Simulation summary

Crystal & Space group & System & Method & Remark & Result \\
\hline
gaseous MoBr2(CO)3 & - & name: dibromotricarbonylmolybdenum & binary-encounter-Bethe (BEB) theory on Hartree-Fock orbitals with an ωB97M-V threshold & not checked against measurements; Hartree-Fock's electronic state may differ from DFT's; a ground state's spin is unsure & Maxwell-averaged electron ionisation rate coefficient ⟨σv⟩ at T_e = 2 eV 5.7e-16 m³/s; Maxwell-averaged electron ionisation rate coefficient ⟨σv⟩ at T_e = 3 eV 4.3e-15 m³/s; Maxwell-averaged electron ionisation rate coefficient ⟨σv⟩ at T_e = 5 eV 2.6e-14 m³/s; Maxwell-averaged electron ionisation rate coefficient ⟨σv⟩ at T_e = 10 eV 1.3e-13 m³/s \\
hydroxylated monoclinic HfO₂(1̄11) surface (2.3 terminal OH/nm², 2.3 bridging OH/nm²) & - & F atom (bonded to Hf of the surface; accepting an H bond from O; one of 2 alike) of reacted F2 (split into 2 × F (on Hf)), at a coverage of 0.76/nm² & HSE06 ΔSCF on r2SCAN+rVV10 geometries & its lab check passed, but had no case like this; other products may be lower & F 1s core-electron binding energy (CEBE) from the adsorbate-free substrate's vacuum level on a scale anchored to one measured line 689.11 eV \\
gallium arsenide & F4̄3m, cubic & compression ∥ [111], all other σ_ij = 0 & DFT (r2SCAN) & past the first instability in r2SCAN & separation of the gallium–arsenic neighbours most extended by the load at 20% applied compressive strain 2.471 Å; separation of the gallium–arsenic neighbours most extended by the load at 22% applied compressive strain 2.486 Å; separation of the gallium–arsenic neighbours most extended by the load at 24% applied compressive strain 2.510 Å \\
polar orthorhombic (Pca21) Hf0.5Zr0.5O2 with Y on 6.25% of the cation sites and compensating vacancies on 1.56% of the O sites & - & (001) film at -1% biaxial strain, one quasi-random Hf15Zr15Y2O63 cell, uniform polarization reversal with the polar and spacer layers swapping roles & r2SCAN+rVV10 & - & volume per cation site at the transition state 33.39 Å3; theoretical bandgap (at the transition state) 4.09 eV \\
isolated neutral Na–Ni diatomic system & - & lowest state found, head-on (180° c.m. scattering), c.m. energies & scalar-relativistic CCSD(T) & not checked against measurements & internuclear separation at closest approach for E = 1 eV 1.741 Å; internuclear separation at closest approach for E = 3 eV 1.570 Å; internuclear separation at closest approach for E = 10 eV 1.315 Å; internuclear separation at closest approach for E = 100 eV 0.851 Å; internuclear separation at closest approach for E = 300 eV 0.625 Å; internuclear separation at closest approach for E = 1000 eV 0.4211 Å \\
gas-phase dissociative electron attachment e⁻ + GeMe2Et → GeMe2 + C2H5⁻ & - & - & PBE0-D3(BJ)//ωB97X-D3(BJ) & not checked against measurements; a structure keeps a stray imaginary mode & reaction threshold energy from thermochemistry at 0 K 2.32 eV \\
C-type dysprosium oxide & - & phosphorus interstitial & r2SCAN with HSE06 band edges & a lower state may be missing & zero-phonon line energy E_ZPL for capture of a hole by the defect with charge -1 3.39 eV; lattice relaxation energy for hole capture by the -1 charge state 1.03 eV; average phonon energy for hole capture in charge state -1 55 meV; Huang–Rhys factor (lower bound) for hole capture in the -1 charge state 18.8; classical barrier for nonradiative hole capture in charge state -1 1.36 eV; FWHM at 300 K of the luminescence from hole capture by a centre of charge -1 0.63 eV \\
IGZO & P2/m, monoclinic & substitutional lithium impurity at the zinc site paired with a substitutional nitrogen impurity at the oxygen site, cation-ordered structure, lowest-energy configuration for each charge state & hybrid DFT (HSE06) & not checked against measurements & relaxation volume of the defect with charge -1, electron chemical potential at the VBM -1.0 Å3; relaxation volume for q = -1, E_F at the CBM -4.7 Å3 \\
gas-phase dissociation nHexNH2 → CH3CH2CH2CH2CH2CHNH2 + H & - & parent molecule: hexylamine & ωB97M-V//ωB97X-D3(BJ) & not checked against measurements & BDE(0 K) 3.86 eV \\
unsupported 6-cation-layer (001) slab cleaved from ferroelectric o-Hf₀.₅Zr₀.₅O₂ (Pca21) & - & after uptake of 2 NH₃ on each of the two surfaces of a 26 Å² cell, polar axis [001], Hf and Zr occupying alternate planes, face polarity assigned from the original cut & HSE06 on r2SCAN+rVV10 geometries & not checked against measurements; the film left that phase as it relaxed, and what it became depends on the search; sensitive to the arrangement of H; the k-mesh can miss a band edge & ionization energy at the positive polar face 4.42 eV; ionization energy of the negative polar surface 5.63 eV \\
surface dissociation step CH₃C(CH₂)CH₂* + * → CH₃C(CH)CH₂* + H* on Al/Rh-terminated RhAl(110) & - & - & harmonic transition-state theory on r2SCAN+rVV10//rev-vdW-DF2 & the same calculation in rev-vdW-DF2 missed its lab check on barriers & lg(k_fwd/s⁻¹) at 200 °C 6.1; lg(k_fwd/s⁻¹) at 300 °C 7.3; lg(k_fwd/s⁻¹) at 400 °C 8.2; log10 of the reverse rate coefficient in s⁻¹ per surface site at 300 °C, for unit coverages of the reacting species 8.0 \\
AlCl* dissociation to Al* and Cl* on the Cu(111) surface & - & - & r2SCAN+rVV10//rev-vdW-DF2 & this method puts whole depositions too far uphill & reaction energy with each species adsorbed separately 0.81 eV \\
pristine (001) facet of C54-type TiSi₂ & - & surface Ti atom (bonded to H and 7 Si, and to C and Ga of the adsorbate; level with the adsorbate-free surface's top heavy atom) beside reacted GaEt3 (split into C4H10Ga (on Si and Ti) and C2H5 (on Si and Ti)), at a coverage of 0.64/nm² & PBEsol ΔSCF on r2SCAN+rVV10 geometries & its lab check passed, but had no case like this; the thin slab distorts; the surface is metastable, as it has a lower form; its calibration, in a metal, may not carry over; other products may be lower & titanium 2p3/2 electron binding energy below the Fermi level after calibration against a single experimental peak 453.82 eV \\
4H-silicon carbide & - & substitutional ruthenium impurity at the carbon site, 4H structure, quasi-cubic C site, q = 0, isotropic average & HSE06 (partly with r2SCAN force constants) + T-matrix and Boltzmann transport & the same calculation in r2SCAN missed its lab check; from a small supercell, whose images affect the defect strongly; rough, as it relaxed to another structure than r2SCAN's; that move may be an artifact of one k-point & defect concentration giving Δκ_L/κ_L,0 = −10% at 300 K 1.1e+18 cm^-3; defect concentration giving Δκ_L/κ_L,0 = −50% at 300 K 2.6e+19 cm^-3 \\
amorphous HfO₂ film on amorphous SiO₂ & - & O vacancy (charge 0; 0.3 Å into the amorphous HfO2 from the interface; nearest its centre are Si at 1.4 Å, Hf at 2.0 Å and O at 2.5 Å) in a stack & PBEsol on HSE06 geometries & atoms' shifts narrowly missed their lab check; one small model of the interface & initial-state Si 2p binding energy shift due to the defect, for a single atom 1.4 Å from the defect centre -0.75 eV; initial-state Hf 4f binding energy shift due to the defect, for a single atom 2.0 Å from the defect centre 0.07 eV; initial-state contribution to the defect-induced O 1s binding-energy shift ΔE_B of an individual atom 2.5 Å from the defect center (algebraically 3rd highest of 3 distinct shifts at that distance) -0.42 eV; initial-state contribution to the defect-induced O 1s binding-energy shift ΔE_B of an individual atom 2.5 Å from the defect center (algebraically 2nd highest of 3 distinct shifts at that distance) -0.29 eV; defect-induced O 1s BE shift without final-state effects (one atom 2.5 Å from the defect center, maximum signed value of the 3 site types there) 0.10 eV; initial-state O 1s binding energy shift due to the defect, for a single atom 2.7 Å from the defect centre -0.46 eV \\
gas-phase ion-pair formation e⁻ + Pt(MeCp)Me → Pt(MeCp)⁺ + CH3⁻ + e⁻ & - & - & ωB97M-V//ωB97X-D3(BJ) & not checked against measurements; a ground state's spin is unsure & reaction threshold energy from thermochemistry at 0 K 9.53 eV \\
an extra Au atom in amorphous W4N & - & relaxed from the largest voids, mean over sites & DFT (r2SCAN) & this method missed its lab check; a learned potential made the glass; some hops end in hardly any well; single hops understate the barrier to diffusion & lowest hopping barrier (single jump) 2.10 eV; insertion energy at the transition state of the easiest hop, with respect to bulk Au 3.40 eV \\
gas-phase ion-pair formation e⁻ + Hf(NMe2)3(OiPr) → Hf(NMe2)3⁺ + OiPr⁻ + e⁻ & - & - & ωB97M-V//ωB97X-D3(BJ) & not checked against measurements & reaction threshold energy from thermochemistry at 0 K 8.93 eV \\
a-In–Ga–Zn–O with cation ratio In:Ga:Zn = 5:1:3 & - & In atom (neighbours O at 2.00, 2.15, 2.19, 2.20 and 2.26 Å; nearest metal Zn at 2.92 Å; 2.2 Å from the defect) at an O vacancy (charge +1; the missing O was bonded to 3 In and 1 Zn; nearest metals Zn at 1.8 Å, In at 2.2 Å, In at 2.3 Å, In at 2.5 Å and In at 3.6 Å) & HSE06 on r2SCAN geometries & not checked against measurements; a learned potential made the glass; it may ionize in a larger cell; this method's Ga and In couplings were 30 to 70% too small in two measured radicals; the isotropic part lacks core polarization; this form is never the stable one in HSE06 & ¹¹⁵In isotropic hyperfine coupling constant 678 MHz; principal value of A(¹¹⁵In) with the smallest magnitude 639 MHz; second-strongest principal hyperfine coupling to the indium-115 nucleus 643 MHz; ¹¹⁵In HFCC (largest-magnitude principal component) 753 MHz \\
densified amorphous SiO2 & - & one NO molecule, at one cell's lowest site, centred 2.58 Å from the nearest atom of the undisturbed glass, closest contact N to O 2.68 Å & r2SCAN+rVV10 & not checked against measurements; the glass is a bond-switching model; the search can miss sites where the gas takes an electron or reacts & E(host + dissolved gas) − E(host) − E(free gas) -0.19 eV; ZPE correction to E_sol 0.05 eV \\
decomposition of adsorbed BHN(C(CH₃)(NCH₃))(CH₃) to adsorbed N,N'-dimethylacetamidinate and adsorbed BH over Ru(0001) & - & Me-amd: N,N'-dimethylacetamidinate & rev-vdW-DF2 & - & d_TS(B-N), breaking bond 2.07 Å; magnitude of the TS imaginary frequency with the slab atoms held fixed 250 cm^-1; net Bader charge of the adsorbate at the transition state -0.28 e; zero-point energy correction to the forward activation energy -0.03 eV \\
wurtzite-phase ZnO(0001), hydroxylated at 5.6 bridging OH per nm², with a subsequently adsorbed load of 7.4 HCl per nm² & - & 1.08 nm² supercell & HSE06//r2SCAN+rVV10 & a rebuilt layer, which a real surface needn't reach; the polar slab has an unscreened field & slab VBM vs. vacuum -7.78 eV; CBM of the slab vs. vacuum -4.63 eV \\
N on O's site in amorphous In-Ga-Zn oxide (In:Ga:Zn = 2:1:2) & - & at an O site originally bonded to Ga at 1.90 Å, In at 2.04 Å, In at 2.11 Å & HSE06 (relaxed in HSE06) & a learned potential made the glass; not checked against measurements, and a related check on crystals missed; the RPA puts such levels lower in energy; one site in one model & transition level ε(−1/+1) measured down from the CBM 0.97 eV \\
aluminum & Fm3̄m, cubic & cleavage along a (111) plane decorated with H interstitials, H areal density 4.84 nm⁻², i.e. 1 per 3 in-plane primitive cells, uncharged cell, interlayer spacing 2.30 Å at the cut & RPBE on rescaled r2SCAN geometries & - & E_seg per H atom (bulk → relaxed cleavage surface, negative values weaken cohesion) -0.52 eV; relative change in relaxed work of separation with respect to the pure crystal -25.9 % \\
amorphous TiO₂ (4.1 OH per nm²) that has undergone O-H* + MoO₂Cl₂ → O-MoO₂Cl* + HCl & - & H2 adsorbed, in-plane cell area 1.46 nm², pressure of the gas 10 Pa & transition-state theory on HSE06-D3(BJ)//r2SCAN+rVV10 & not checked against measurements; one patch of a glass that a learned potential made; the precursor's own reaction is doubtful & log10 of the equilibrium site occupancy (fraction of sites) by the intact molecule at 250 °C, neglecting reactions -6.9 \\
orthorhombic PtSi & Pnma & r2SCAN structure, axes b < a < c & hybrid DFT (HSE06) & the lattice has imaginary phonons at 295 K in one or more functionals & ρλ along the a axis at constant λ 15.3 ×10⁻¹⁶ Ω m²; product of bulk resistivity and electron mean free path for current along b, with constant mean free path 16.8 ×10⁻¹⁶ Ω m²; ρ₀λ product along c (constant mean free path approximation) 18.9 ×10⁻¹⁶ Ω m²; ρλ product (constant mean free path, from the direction-averaged conductivity) 16.9 ×10⁻¹⁶ Ω m² \\
gas-phase reaction Hf(N(CH3)2)4 + cyclo[NHSiH2NHSiH2] → Hf(NHSiH2NHSiH2N(CH3)2)(N(CH3)2)3 & - & second reactant: a molecular model of a silazane ring of two Si; surface modeled: silicon nitride & transition-state theory with Eckart tunneling on PW6B95-D3(BJ)//ωB97X-D3(BJ) & not checked against measurements; a structure keeps a stray imaginary mode; overstated, as the saddle lies below the reactants & decadic logarithm of the reaction rate constant in cm³ per molecule per second at 100 °C in the high-pressure limit -9.6; decadic logarithm of the reaction rate constant in cm³ per molecule per second at 200 °C in the high-pressure limit -9.7; decadic logarithm of the reaction rate constant in cm³ per molecule per second at 300 °C in the high-pressure limit -10.4; decadic logarithm of the reaction rate constant in cm³ per molecule per second at 400 °C in the high-pressure limit -11.3 \\
Mg-doped tetragonal (P42/nmc) Hf₀.₅Zr₀.₅O₂ with Mg on 3.12% of cation sites and compensating vacancies on 1.56% of O sites & - & polar-phase (111) in-plane lattice, ε_∥ = -3%, this phase in its lowest-energy epitaxial orientation, single quasirandom Zr₁₆Hf₁₅MgO₆₃ supercell & r2SCAN+rVV10 & the tetragonal cell is distorted, and is tetragonal only on average & average Z*_Born(Mg) 2.28 e; average Z*_Born(Hf) 5.06 e; average Z*_Born(Zr) 5.22 e; average Z*_Born(O) -2.57 e \\
rearranged configuration of a-Si₃N₄ with surface NH₂ and NH after HCl adsorption at 6.9 molecules/nm² & - & 1.16 nm² supercell & r2SCAN+rVV10 & a rebuilt layer, which a real surface needn't reach; one patch of a glass that a learned potential made & ⟨q_Bader⟩ before modification, surface N sites taking up 2 added H -1.98 e; avg. Bader partial charge, surface N carrying 2 added H, after modification -1.44 e; avg. N-Si back bond length, surface before modification, intact bonds, surface N with 2 added H 1.745 Å; mean bond distance from surface N carrying 2 added H to its back-bonded Si neighbors, intact bonds, after modification 1.832 Å \\
Al₇BN₈ & Cm, monoclinic & substitutional molybdenum impurity at the boron site, ordered phase of the alloy & hybrid DFT (HSE06) & less sure for a partly filled d or f shell; a charge may not be stable; the carriers may be the host's own; the host's gap may be too narrow & transition level ε(−3/−1) measured from the VBM 4.95 eV; transition level ε(−3/−1) measured down from the CBM 0.10 eV \\
tausonite (strontium titanate) & - & tantalum interstitial & DD-RSH-CAM & a lower state may be missing; spin-orbit coupling matters here, and is left out; less sure for a partly filled d or f shell; a charge may not be stable; this method missed its lab check & transition level ε(+3/+4) measured from the VBM 3.87 eV; transition level ε(+3/+4) measured down from the CBM 0.40 eV \\
gas-phase protolysis WH2Cp2 + HCOOH → WH(HCOO)Cp2 + H2 & - & - & ωB97M-V//ωB97X-D3(BJ) & - & Eckart transmission coefficient for the highest-energy transition state at 100 °C 1.2; Eckart transmission coefficient for the highest-energy transition state at 200 °C 1.1; Eckart transmission coefficient for the highest-energy transition state at 300 °C 1.1; Eckart transmission coefficient for the highest-energy transition state at 400 °C 1.1 \\